Simulation summary

MoCl5 adsorbate on the Si termination of Mo3Si(110) with an existing CH3 adlayer (5.9 CH3 nm⁻²), 1.35 nm² cell / r2SCAN+rVV10//rev-vdW-DF2 (remark: the same calculation in rev-vdW-DF2 missed its lab check on clean surfaces; the layer rearranges into a higher form than its reference, and a lower one may exist) / binding energy to the surface (negative if bound) -2.71 eV
atomic F adsorbed on Rh(111) precovered with 11.9 F per nm², 1.01 nm² cell / rev-vdW-DF2 (remark: this method missed its lab check on clean surfaces) / binding energy to the surface (negative if bound) -2.38 eV / ΔΔE_ads vs. clean surface (positive = weaker binding) 1.39 eV